Q: What does r2SCAN give for Zr6MoRh (I4/mmm)?
A: The reflectance (450 nm) is 56 %, the reflectance (550 nm) is 58 %, the reflectance (633 nm) is 57 % and the reflectance (650 nm) is 56 %.

Q: What does r2SCAN give for Y2MgPt4Al3 (P-4m2)?
A: The volume is 19 Å³ per atom.

Task: estimate the r2SCAN result for Au4Ge (Cmmm).
Answer: mean Bader basin volume (Au) 19.9 Å³ and mean Bader basin volume (Ge) 13.0 Å³

Q: What does r2SCAN give for La3Au4Ga2 (C2/m)?
A: The volume is 24 Å³ per atom.

Task: estimate the r2SCAN result for Li4Au2CdAl (P-4m2).
Answer: states at Fermi level with spin-orbit coupling 0.30 per eV per atom

Task: estimate the r2SCAN result for ScTi2Cu4 (I4/mmm).
Answer: shear modulus 56.8 GPa, Young's modulus 149 GPa, Poisson ratio 0.31, density 6.51 g/cm³, hydrostatic bulk modulus 131 GPa and universal anisotropy index 1.2

Q: What does HSE06 give for GdMnGe2O7 (Cmme)?
A: The sizes of the largest moments within atomic spheres (Gd) is 6.90 μB and the sizes of the largest moments within atomic spheres (Mn) is 3.33 μB.

Q: What does r2SCAN give for Mg11Rh4In9 (Cmmm)?
A: The mean Bader basin volume (Mg) is 6.7 Å³, the mean Bader basin volume (Rh) is 28.9 Å³ and the mean Bader basin volume (In) is 32.1 Å³.